{"compound": "F-43m CdTe(110) on Pnma YF3(111)", "method": "r2SCAN+rVV10 with HSE06 band edges", "valence-band offset (film minus the substrate) [eV]": 4.95, "conduction-band offset (film minus the substrate) [eV]": -4.08}
{"compound": "La₂O₂Se(0001) [P3̄m1]/CaGa₄O₇(110) [C2/c] heterojunction", "method": "r2SCAN+rVV10 with HSE06 band edges", "valence-band offset (film minus the substrate) [eV]": 2.09, "conduction-band offset (film minus the substrate) [eV]": 0.861}
{"compound": "NaInS₂(101̄4) [R3̄m]/CoAsS(010) [Pca2₁] heterojunction", "method": "r2SCAN+rVV10 with HSE06 band edges", "valence-band offset (film minus the substrate) [eV]": -0.820, "conduction-band offset (film minus the substrate) [eV]": 0.200}
{"compound": "AlAsO₄(011̄2) [P3₁21]/SiO₂(101̄1) [P3₂21] heterojunction, lattice match 2", "method": "r2SCAN+rVV10 with HSE06 band edges", "valence-band offset (film minus the substrate) [eV]": -0.535, "conduction-band offset (film minus the substrate) [eV]": -2.17}
{"compound": "SrZnO₂(101) [Pnma]/CdZnTe₂(100) [P4̄m2] [zincblende (110)] heterojunction", "method": "r2SCAN+rVV10 with HSE06 band edges", "valence-band offset (film minus the substrate) [eV]": -1.42, "conduction-band offset (film minus the substrate) [eV]": 0.911}
{"compound": "Cu₂GeS₃(010) [Cc]/SiC(110) [F4̄3m] heterojunction", "method": "r2SCAN+rVV10 with HSE06 band edges", "valence-band offset (film minus the substrate) [eV]": 1.21, "conduction-band offset (film minus the substrate) [eV]": 0.212}
{"compound": "P4/nmm AcOBr(001) on Fm-3m SrS(100)", "method": "r2SCAN+rVV10 with HSE06 band edges", "valence-band offset (film minus the substrate) [eV]": -1.78, "conduction-band offset (film minus the substrate) [eV]": -0.0180}
{"compound": "RbLaO₂(0001) [R3̄m]/HfO₂(111) [Fm3̄m] heterojunction", "method": "r2SCAN+rVV10 with HSE06 band edges", "valence-band offset (film minus the substrate) [eV]": 4.25, "conduction-band offset (film minus the substrate) [eV]": 3.56}